First-principles data

Within r²SCAN, LiMgScTeO6 (R3) is found to have a volume of 11 Å³ per atom.
Within a search for hops corrected in HSE06 (with a learned potential, which alone relaxed some or all structures), Ni8Cr2O11 (P-3) (ion: Cu, by: interstitial, directions: 1) is found to have a HSE06 migration barrier of interstitial Cu along the lowest-energy path of 3.07 eV.
Hf3NbC3N (Pm-3m) was studied in r²SCAN, where its net magnetization equals 0.0 μB per atom.
Within r²SCAN, Ni3Ga3Al (Ia-3d) is found to have a K0 of 156 GPa.
GdHO (P4/nmm) was studied in r²SCAN, where its formation energy equals -2.4 eV per atom.
The (10-12) surface of Mg2SnI6 (P-31m) was studied in r2SCAN+rVV10, where its surface formation energy equals 0.2 J/m².
Within r2SCANh, Cu16Mg8GeSi8Se23S8 (Cm) (remark: the magnetic order is undecided) is found to have a maximum on-site magnetic moment of 0.32 μB and a magnetic polarization J of 0.02 T.
Within r2SCAN+rVV10, Ca2Mg(CN2)3 (R-3c) is found to have a net magnetization of 0.0 μB per atom.